1. boron nitride (BN), knocked-on nitrogen atom, h-BN structure, bonded to 3 B, 192-atom cell, 0 K, r2SCAN+rVV10 lattice parameters, PKA direction [1 -0.27 -0.73 -0.74] in four-index notation, 64° off-bond, 0.7 Å impact parameter on the B atom 4.0 Å ahead, individual trajectory, recoil energy 29.7 eV: r²SCAN molecular dynamics PKA displacement at t = 26.34 fs 3.14 angstrom, PKA displacement at t = 40.08 fs 2.75 angstrom, PKA displacement at t = 58.44 fs 2.75 angstrom, PKA displacement at t = 87.14 fs 2.78 angstrom, PKA displacement at t = 130.48 fs 2.70 angstrom, PKA displacement at t = 195.22 fs 2.44 angstrom
2. baddeleyite-type hafnium(IV) oxide, O-site S next to H in an interstitial position, charge 0, spin 1/2, on the O site with 3 Hf at a mean 2.08 Å, about C1 symmetry, nucleus: O with 3 Hf at 2.05 to 2.13 Å and 1 H at 2.20 Å, 2.2 Å from the atom with the most spin: r²SCAN on HSE06 geometries (remark: this charge is never the stable one) nuclear quadrupole coupling constant of ¹⁷O 0.94 MHz, integrated spin magnetization in the atom's Voronoi volume 0.042 electrons
3. Ga on As's site near the interface of HfO2 on GaAs(110), 1.1 Å into the GaAs from interface 1, the upper (110) face of GaAs against HfO2, at a site bonded to 3 Ga + 1 Hf: DFT-HSE06 (remark: one site in one model) total spin moment in charge state -2 0.00 μB, Ga–Ga bond length, the shortest bond of the Ga atom, in charge state -2 2.419 angstrom, IAO-based partial atomic charge on Ga at total charge -2 -0.64 e
4. beta-gallium sesquioxide, O-site F next to Ga-site Ti, charge +1, spin 1/2, on the O site with 3 Ga at a mean 1.91 Å and the Ga site with 6 O at a mean 2.00 Å, about C1 symmetry, nucleus: Ga with 6 O at 1.93 to 2.09 Å, 3.03 Å from the atom with the most spin: PBEsol on HSE06 geometries ⁶⁹Ga nuclear quadrupole coupling eQV_zz/h 7.92 MHz, integrated spin magnetization in the atom's Voronoi volume 0.015 electrons
5. Ge4Se3S (P-1, #2), Ge-site Ir, chemically ordered alloy, 2i position bonded to 1 sulfur and 2 selenium atoms at 2.53 Å on average, referenced to the pure elemental phases: DFT-HSE06 (remark: a hybrid suits this metal reservoir poorly; not checked against measurements) energy of defect formation with the Fermi level at the gap centre 0.68 eV, energetically most favorable charge state, Fermi level halfway between VBM and CBM 0.00 e, defect formation energy ΔH_D,q (q = +1, E_F = E_V) 0.00 eV, defect formation energy ΔH_D,q (q = 0, E_F = E_V) 0.68 eV, defect formation energy ΔH_D,q (q = -1, E_F = E_V) 1.47 eV, defect formation energy ΔH_D,q (q = -2, E_F = E_V) 2.64 eV
6. reaction Ru(Me-amd)2(CO)2* → Ru(Me-amd)2(CO)* + CO* on Al-terminated RuAl(100) precovered with 1.9 CH3CH(CH2)CH3 per nm², 1.61 nm² cell, Me-amd: N,N'-dimethylacetamidinate: RPBE//rev-vdW-DF2 (remark: the saddle has no imaginary mode on a rigid slab; DFT didn't follow the whole path) apparent activation energy relative to the gas-phase reactant 1.02 eV
7. α-cristobalite SiO2(101) with 4.9 single silanols per nm², reaction O-H* + SnEt4 → O-SnEt3* + C2H6 (first ligand exchange), 1.63 nm² cell: r²SCAN+rVV10 highest occupied orbital energy E_HOMO of the unreacted slab (vacuum level at zero) -8.31 eV, E_LUMO − E_vac of the slab before reaction -1.60 eV, change in the slab's outward dipole per supercell on going from the initial surface to the saddle point 0.76 e Å
8. dinickel silicide (Ni2Si) (Pnma, #62), migration of the Mo interstitial, cell setting with b < a < c: DFT-r2SCAN (remark: not checked against measurements; the whole cell distorts, so it may depend on the cell's size) diffusion barrier along [010] 2.04 eV, migration barrier in all three dimensions 2.36 eV, formation energy of the highest transition state for Mo migration, referenced to bulk Mo 5.93 eV
9. the gas-phase protolysis SiH2(N(CH3)2)(OH) + H2O → SiH(N(CH3)2)(OH)2 + H2: ωB97M-V//ωB97X-D3(BJ) (remark: this method missed its lab check on activation energies) ΔH‡ (298 K, singlet path, vs. separated reactants) 113.5 kJ mol⁻¹
10. reaction I2* → 2 I* on Mo/Si-terminated tetragonal MoSi2(110): harmonic transition-state theory on rev-vdW-DF2 (remark: this method missed its lab check on barriers; no saddle, as the path falls straight to the products; a reactant or product has no intact minimum) log10 k_b (s⁻¹ per site, unit coverages) at 300 °C -5.0
11. bulk crystalline LiF (Fm-3m), etch reaction LiF(s) + 2 PEt3(g) → LiF(PEt3)2(g): ωB97M-V//r²SCAN+rVV10 (remark: only r2SCAN+rVV10 has a lab check's verdict) total reaction energy per atom removed 1.52 eV
12. amorphous 2:1:3 indium-gallium-zinc oxide, O atom (bonded to 3 In and 1 Zn at 1.91 to 2.22 Å), quenched, defect-free, sample ID 4: r²SCAN with semicore states (remark: such values missed their lab check; a learned potential made the glass) ¹⁷O quadrupole coupling constant (C_Q) 1.87 MHz
13. gaseous SiCl(OMe)2, name: chlorodimethoxosilicon: binary-encounter-Bethe (BEB) theory on Hartree-Fock orbitals with an ωB97M-V threshold (remark: this method missed its lab check) total electron-impact ionization cross section at the peak 13.9 Å²
14. tantalum diboride (TaB2) (P6/mmm, #191), C bound to the Ta vacancy, C in 3-fold B coordination, displaced host B, vacancy-formation cost included, C sourced from CH4 → H2 release, removed Ta to elemental Ta: r²SCAN+rVV10 on rescaled r²SCAN geometries (remark: not checked against measurements; the real crystal is probably full of vacancies, unlike this ideal one) energy of solution ΔE_sol (ZPE not included) 6.08 eV, heat of solution with the ZPE correction calculated in r2SCAN 5.55 eV
15. wurtzite aluminium nitride (P6_3mc, #186), Al-site Y next to a N interstitial, charge +3, C1 symmetry, local vibrational mode: the highest of 2, mainly a stretch of N-N: DFT-r2SCAN (remark: the structure may be metastable in r2SCAN) isotopic shift in harmonic frequency on replacing the defect's ¹⁴N with ¹⁵N -27.0 cm^-1, ¹⁴N → ¹⁵N isotope shift of the harmonic frequency for an N atom 1.25 Å from the defect N atom -23.0 cm^-1
16. SiO2 on Si0.75Ge0.25(110) with the in-plane lattice parameter of the Si0.75Ge0.25 fixed to that of Si, Si dangling bond (backed by three Si, a centre of the Pb family) near the interface, 0.7 Å into the Si0.75Ge0.25 from interface 2, total charge 0, reaction: Si-H + HF → Si-F + H2: RPBE + transition-state theory with a kT/h prefactor (remark: one path at one site in one model; an end point may not be fully relaxed; not checked against measurements) log10 of the ZPE-corrected forward rate constant in s⁻¹ at 125 °C -0.3, log10 of the ZPE-corrected forward rate constant in s⁻¹ at 400 °C 5.3